DFT results

Crystal & System & Theory & Remark & Result \\
\hline
SiGe (F-43m) with B replacing 3.12% of the Ge atoms (7.3×10²⁰ cm⁻³) & ordered alloy, periodic dopants in charge state q = 0, undoped lattice parameters from r2SCAN, w/o SOC & r2SCAN & not checked against measurements & relative band velocity at EF (doped/undoped, with the dopant-array band-folding correction) 0.99; retained spectral weight (unfolded band, Fermi surface) 98 %; B contribution to the band at the Fermi level 1.5 %; site-projected band weight at the Fermi surface (replaced atom, before doping) 1.9 % \\
a-In2O3 & O atom (bonded to 3 In; 2.49 Å from the defect) at interstitial H (charge -1; as H on metal; nearest metals In at 2.0 Å, In at 2.0 Å, In at 2.6 Å, In at 2.8 Å and In at 3.4 Å) & r2SCAN & such values missed their lab check; a learned potential made the glass; usually not the lowest form at this charge & ¹⁷O quadrupolar coupling constant C_Q 6.48 MHz; quadrupole asymmetry parameter η 0.59 \\